Computed values

At the scalar-relativistic r2SCAN level, the K + Se system (two neutral atoms in free space) (lowest electronic state found, positive if the Se end is positive) shows a μ(R = 1.1 Å) of 0.03 D, a μ(R = 1.2 Å) of -0.29 D, a μ(R = 1.3 Å) of -0.33 D, a μ(R = 1.4 Å) of 0.04 D, a μ(R = 1.5 Å) of 0.42 D and a μ(R = 1.6 Å) of -1.85 D.
According to r2SCAN on r2SCAN+rVV10 geometries, a surface Rh atom (bonded to 9 Rh, and to Nb of the adsorbate; 0.1 Å above the adsorbate-free surface's top heavy atom) beside reacted NbCl5 (split into Cl4Nb (on Rh) and Cl (on Rh)) on bare Rh(111) (coverage 1.01 per nm²) (remark: other products may be lower) has a Bader effective charge of rhodium in the ground state of -0.26 e and an atoms-in-molecules (AIM) charge on Rh with the core vacancy present and its charge counted of -0.33 e.
At the scalar-relativistic LDA level, the Co + Kr system (two neutral atoms in free space) (lowest electronic state found, spin-unrestricted) (remark: unlike r2SCAN's) shows a net unpaired electron count at an internuclear distance of 0.4 Å of 1 and a net unpaired electron count at an internuclear distance of 2 Å of 1.
According to r2SCAN+rVV10 on rescaled PBEsol geometries, the (332) surface of TiN (space group Fm-3m) (unreconstructed, vicinal to N-ended (111), second lowest-energy edge termination in PBEsol at midway chemical potentials, whose least coordinated atom is N with 2 neighbours, with 0.33 more N atoms per period than the crystal and its terraces would have) (remark: not checked against measurements; a single point with large forces left, so relaxing it would change the energy; may include a rearrangement that the flat terrace's cell can't make) has a γ_surf (chemical potentials midway between the pure elements' limits) of 4.32 J m⁻².
At the DD-PBE0 level, fluorine interstitial (F_i) in amorphous In-Ga oxide with In:Ga = 1:2 (at a site where it rests at charge -1 as a fluoride ion, with F bonded to Ga at 2.01 Å, In at 2.21 Å, In at 2.30 Å, Fermi level at the conduction band minimum, against ½F2) (remark: a learned potential made the glass; not checked against measurements; one site in one model; includes a lasting rearrangement of the glass) shows a formation energy at charge -1 of -3.87 eV.
According to r2SCAN-D4//ωB97X-D3(BJ), the gas-phase dissociation ZnMe(NSi2H6) → Zn(NSi2H6) + CH3 (remark: not checked against measurements) has a dissociation energy at 0 K of 3.05 eV.
According to r²SCAN, an orthorhombic NiSi(001) slab (space group Pnma, #62) (MnP-type structure, axes b < a < c, 16.7 Å slab, relaxed in the 1×1 cell, cut between atomic planes 0.93 Å apart, with Si outermost on both sides, for the Ni atom 1.10 Å below the outermost atom) has a vertical shift from the bulk lattice site (positive towards the vacuum) of -0.02 Å, a lateral displacement relative to the bulk-terminated position of 0.00 Å, a net Bader charge of -0.56 e and a nearest Ni–Si separation of 2.244 Å.
At the HSE06 level, a Tc-for-Ga substitution in InGaZnO₄ (space group P2/m, no. 10) (Ga and Zn ordered in rows, charge +3, spin 1/2, about Cs symmetry, nucleus: Zn with 4 O at 1.91 to 2.07 Å, 3.34 Å from the atom with the most spin, mean of 2 alike) shows a zinc-67 nuclear quadrupole coupling constant (NQCC) of 15.3 MHz, a ηQ of 0.65 and a ∫(ρ↑ − ρ↓) dV over the atom's Voronoi cell of 0.001 electrons.
According to r2SCAN+rVV10, one HCl molecule in low-density non-crystalline SiO2 (at one cell's lowest site, centred 3.29 Å from the nearest atom of the undisturbed glass, closest contact H to O 2.01 Å) (remark: not checked against measurements; the glass is a bond-switching model) has a ΔE_sol (free gas → dissolved state, negative if exothermic) of -0.40 eV and a zero-point vibrational energy (ZPVE) correction to the solution energy of 0.04 eV.
At the r2SCAN+rVV10//rev-vdW-DF2 level, Al(CH3)Cl2 adsorbed on the Al/Sc-terminated Al3Sc(111) surface (remark: the same calculation in rev-vdW-DF2 missed its lab check on binding energies) shows a free energy of adsorption with harmonic vibrational contributions at 200 °C and 10 Pa of -0.49 eV, a free energy of adsorption with harmonic vibrational contributions at 300 °C and 10 Pa of -0.24 eV and a free energy of adsorption with harmonic vibrational contributions at 400 °C and 10 Pa of 0.01 eV.
According to PBE0-D3(BJ)//ωB97X-D3(BJ), the product complex of the gas-phase protolysis InCp + HCOOH → In(HCOO) + CpH (singlet) (remark: not checked against measurements) has a H(298 K) − ΣH(free reactants, 298 K) of -23.6 kJ mol⁻¹.
At the r2SCAN with semicore states level, an O atom (bonded to 3 In at 2.03 to 2.11 Å) in amorphous In2O3 (defect-free, quenched sample 3) (remark: such values missed their lab check; a learned potential made the glass) shows a C_Q(¹⁷O) of 5.54 MHz.